DFT results

1. N on O's site with added F near the interface of amorphous SiO2 on amorphous InGaZnO4, 3.0 Å into the amorphous InGaZnO4 from interface 1: hybrid DFT (HSE06) (remark: one site in one model; a metastable level; the glass itself may hold the carrier; includes a wider rearrangement of the stack; its depth differs with its charge; this method missed its lab check) thermodynamic transition level ε(+1/0) relative to the valence band maximum of amorphous InGaZnO4 2.45 eV